DFT results

At the GGA-PBE level, LuTaO4 (lutetium tantalate) (C2) shows a relative energy vs. P2/c ordering of 63.89 meV atom⁻¹.
According to r²SCAN, Hf2N2O (P2) has a relative energy vs. P2/c ordering of 2.991 meV atom⁻¹.